First-principles data

- TaCu3Zn2 (P4/mmm): r2SCAN meta-GGA basal-plane ρe-ph at 300 K 8.128 μΩ·cm, phonon-limited electrical resistivity ρc at 300 K 17.75 μΩ·cm, λe-ph 0.357, electron mean free path λ (300 K) 10.17 nm
- TaPt (Cmcm): PET-OMAD-S (machine-learned potential) V/N 16 Å³/atom